SrVZnF6 in P312 was studied in hybrid DFT (HSE06), where its largest local spin magnetic moment μ_spin equals 2.450 μ_B.